DFT results

| Crystal | Symmetry | System | measured | Method | Remark | Result |
|---|---|---|---|---|---|---|
| Nb4AgAu11 | Amm2 | middle dopant pair | - | HSE06 | - | density of electronic states g(E) within roughly 0.4 eV on either side of the Fermi level 0.456 states/eV per atom |
| AgBC4N4 | P-43m | substitutional aluminum impurity at the nitrogen site, substituted fraction x = 1/16 | - | PBEsol | - | total magnetic moment per cell 2 μB; maximum site-projected spin moment 0.746 μB |
| WPd2Ag | P4/mmm | (110) surface, 7.9 Å film | - | r2SCAN | - | density of electronic states g(E) within roughly 0.2 eV on either side of the Fermi level 0.543 states/eV per atom |
| orthorhombic Cu2GeSe3 | - | substitutional platinum impurity at the germanium site, substituted fraction x = 1/5 | - | HSE06 | - | density of electronic states g(E) within roughly 0.4 eV on either side of the Fermi level 0.147 states/eV per atom |
| BaMgPdAl | R3m | - | - | MACE-MPA-0 (machine-learned potential) | - | volume 28.1 Å³ per atom |
| Hf2Zr3Sb3 | P63/mcm | neutral zirconium-on-hafnium antisite defect, 32-atom supercell | - | HSE06 | - | density of electronic states g(E) within roughly 0.4 eV on either side of the Fermi level 0.691 states/eV per atom |
| Hf3C2Si | P63/mmc | neutral boron interstitial, 36-atom supercell | - | BEEF-vdW | - | density of electronic states g(E) within roughly 0.4 eV on either side of the Fermi level 0.265 states/eV per atom |
| Y2SnC | R-3m | neutral vacant tin site, 28-atom simulation cell, with respect to the elemental phases | - | MACE-MPA-0 (machine-learned potential) | - | formation energy E_f 1.43 eV |
| Ti3AlCu12 | Fmm2 | - | - | SOGGA | doubtful: it includes the strain energy of another functional's geometry | formation energy -0.11 eV/atom |
| Rh5PtAl6 | C2/m | substitutional cadmium impurity at the aluminum site (next to 6 Al, 2 Pt and 6 Rh), substituted fraction x = 1/18 | - | PBEsol | - | density of electronic states g(E) within roughly 0.4 eV on either side of the Fermi level 0.325 states/eV per atom |
| ordered PdSe0.25S0.75 | P-1 | - | - | PET-MAD-S 1.6 (machine-learned potential) | - | Hill-averaged shear modulus GH 31.79 GPa; modulus of elasticity (Hill average) 87.76 GPa; highest zone-center phonon frequency of the computed cell 379.1 cm^-1; mixing energy relative to PdSe and PdS in the P42/m structure 0.871 meV per atom; isotropic Poisson ratio (VRH) 0.380; vL (polycrystal) 4.865 km s⁻¹ |
| ordered Hf0.5Zr0.25Ti0.25Te2 | - | neutral vacant tellurium site (next to 2 Hf and 1 Ti) in a sheet, 36-atom simulation cell, with respect to the elemental phases | - | r2SCAN+SOC | doubtful: it includes the strain energy of another functional's geometry | formation energy E_f 2.29 eV |
| Ca2Mg4Zn | - | (0001)-oriented film, slab thickness of about 15 Å, surface indexed in the ordered cell | - | MS0 | - | calculated band gap 0.00 eV |
| ZrTaNbN | P4/nmm | - | - | r2SCAN | - | calculated band gap 0.00 eV |
| GaAl2N2As | P3m1 | substitutional mercury impurity at the aluminum site (site 3 of 4), substituted fraction x = 1/16 | - | PBEsol | doubtful | substitutional energy 3.29 eV |
| Sr3Nb2O7 | I4/mmm | neutral vacant oxygen site (site 1 of 3), 24-atom supercell | - | BEEF-vdW | - | density of electronic states g(E) within roughly 0.4 eV on either side of the Fermi level 0.436 states/eV per atom |
| SiC | Cm | (010) surface, 5.9 Å film | SiC (4H, P63mc): electron affinity = 3.6 eV | PBEsol | - | electron affinity (EA) 4.64 eV |
| ordered GeMgSe1.5Te0.5 | Cm | - | - | HSE06 | - | onset of the high-absorption region (α ≥ 10/μm) 2.078 eV; reflectivity R(λ = 589 nm) 44.96 %; refractive index at 589 nm 5.006; extinction coefficient at 589 nm 0.555; refractive index at 193 nm 1.727; extinction coefficient at 193 nm 2.058 |
| LaSc2Ga4 | Immm | (100) surface, 10.2 Å film | - | PBEsol | - | calculated band gap 0.00 eV |
| CdCo2F6 | P-31m | (10-11)-oriented surface, 13.2-Å-thick slab | - | BLYP | - | calculated band gap 0.27 eV |
| Ge3Si | Pmc21 | neutral Si-on-Ge antisite (site 3 of 3), 32-atom cell, Ge-rich | - | SevenNet-0 (machine-learned potential) | - | formation energy E_f 0.02 eV |
| ZnCd3Se8 | R-3 | - | - | PBEsol | - | volume 23.0 Å³ per atom |
| Ag2PbMnCl6 | R-3 | neutral native chlorine interstitial, 30-atom supercell | - | r2SCAN | - | maximum atomic displacement in the host lattice 2.429 angstrom |
| L12 TiPt3 | Pm-3m | substitutional iron impurity at the platinum site, substituted fraction x = 1/24 | - | HSE06 | doubtful: it includes the strain energy of another functional's geometry | substitutional energy 0.81 eV |